4H-SiC (P63mc), C on Si's site next to Ti on Si's site, 4H polytype, charge -1, spin 1/2, on the quasi-cubic site of Si and the quasi-cubic site of Si, about C1 symmetry, nucleus: C with 4 C at 1.60 to 1.68 Å, part of the defect, 3.1 Å from the atom with the most spin by HSE06 => principal ¹³C hyperfine value (smallest in size) 55.0 MHz, principal ¹³C hyperfine value (middle in size) 55.2 MHz, principal ¹³C hyperfine value (largest in size) 61.0 MHz, core-polarization part of the isotropic ¹³C hyperfine coupling -0.81 MHz
Si2N2O (Cmc21), B on Si's site next to C on N's site, charge -1, spin 1/2, about C1 symmetry, nucleus: C with 1 B at 1.63 Å and 2 Si at 1.81 Å, part of the defect and with the most spin by HSE06 => principal ¹³C hyperfine value (smallest in size) -2.40 MHz, principal ¹³C hyperfine value (middle in size) -2.57 MHz, principal ¹³C hyperfine value (largest in size) 199 MHz, core-polarization part of the isotropic ¹³C hyperfine coupling -76.0 MHz
cubic diamond (carbon), nitrogen–nitrogen defect pair ($\mathrm{N_{C}}$–$\mathrm{N_{C}}$), charge +1, spin 1/2, about D3d symmetry, nucleus: C with 4 C at 1.53 to 1.54 Å, 3.74 Å from the atom with the most spin, mean of 6 alike by HSE06 => principal ¹³C hyperfine value (smallest in size) 3.31 MHz, principal ¹³C hyperfine value (middle in size) 3.41 MHz, principal ¹³C hyperfine value (largest in size) 5.40 MHz, core-polarization part of the isotropic ¹³C hyperfine coupling -0.41 MHz
c-boron nitride, carbon–sulfur defect pair ($\mathrm{C_{B}}$–$\mathrm{S_{N}}$), charge +1, spin 1/2, about C3v symmetry, nucleus: C with 3 N at 1.46 Å and 1 S at 1.99 Å, part of the defect and with the most spin by HSE06 => principal ¹³C hyperfine value (smallest in size) 49.2 MHz, principal ¹³C hyperfine value (middle in size) 49.2 MHz, principal ¹³C hyperfine value (largest in size) 247 MHz, core-polarization part of the isotropic ¹³C hyperfine coupling -82.2 MHz
beta-gallia, carbon–carbon defect pair ($\mathrm{C_{O}}$–$\mathrm{C_{O}}$), charge +1, spin 1/2, on the O site with 3 Ga at a mean 1.91 Å and the O site with 3 Ga at a mean 1.91 Å, about Ci symmetry, nucleus: C with 1 C at 1.30 Å and 2 Ga at 1.97 to 2.13 Å, part of the defect and with the most spin, mean of 2 alike by HSE06 => principal ¹³C hyperfine value (smallest in size) -28.4 MHz, principal ¹³C hyperfine value (middle in size) -29.8 MHz, principal ¹³C hyperfine value (largest in size) 43.4 MHz, core-polarization part of the isotropic ¹³C hyperfine coupling -25.2 MHz
wurtzite AlN (P63mc), C on N's site next to Zr on Al's site, charge +1, spin 1/2, about C3v symmetry, nucleus: C with 3 Al at 1.97 Å and 1 Zr at 2.10 Å, part of the defect and with the most spin by HSE06 => principal ¹³C hyperfine value (smallest in size) -10.3 MHz, principal ¹³C hyperfine value (middle in size) -10.3 MHz, principal ¹³C hyperfine value (largest in size) 168 MHz, core-polarization part of the isotropic ¹³C hyperfine coupling -67.3 MHz